HSE06 + SOC gives Sn3SeS3 (P21/m) an undoped thermopower S at 300 K with relaxation time inversely proportional to the DOS of -205 uV/K, an undoped thermopower S at 600 K with relaxation time inversely proportional to the DOS of -21 uV/K and an undoped thermopower S at 900 K with relaxation time inversely proportional to the DOS of 55 uV/K.
HSE06 + SOC gives MgSiAsP (Cc, No. 9) an undoped thermopower S at 900 K with relaxation time inversely proportional to the DOS of -886 uV/K.
r2SCAN + SOC gives Cs2P3 (Fmmm, No. 69) (remark: The undoped crystal's own electrons and holes change the coefficient by 10 μV/K or more up to 10¹⁸ per cm³ at 900 K, and the second set's often at heavier doping and lower temperature too. Those values hang on the gap, and on giving electrons and holes the same relaxation time. r2SCAN usually makes a gap too narrow. HSE06 gives these bands a gap of 1.37 eV) an undoped thermopower S at 600 K with relaxation time inversely proportional to the DOS of -141 uV/K and an undoped thermopower S at 900 K with relaxation time inversely proportional to the DOS of -81 uV/K.
HSE06 + SOC gives BiSiTe3 (R-3, No. 148) an undoped thermopower S at 300 K with relaxation time inversely proportional to the DOS of -500 uV/K, an undoped thermopower S at 600 K with relaxation time inversely proportional to the DOS of -287 uV/K and an undoped thermopower S at 900 K with relaxation time inversely proportional to the DOS of -188 uV/K.